## α-cristobalite SiO2(101) with 4.9 Si-H per nm², reaction Mo(CO)6 → Mo(CO)5* + CO, 1.63 nm² cell
r2SCAN+rVV10 results
remark: the saddle may be that of another motion
dTS(Mo–O) of the bond formed in the reaction: 3.01 Å
dTS(Mo–C) of the bond cleaved in the reaction: 3.28 Å
lower bound on the imaginary frequency of the transition state: 59 cm⁻¹
zero-point energy correction to the transition-state energy relative to the separated reactants: -0.03 eV